Crystal & Theory & Remark & Bond cleavage energy at 0 K [eV] \\
\hline
gas-phase dissociation AlCl2(OSiMe3) → AlCl2 + OSiMe3 & B2GP-PLYP-D3(BJ)//ωB97X-D3(BJ) & not checked against measurements & 5.78 \\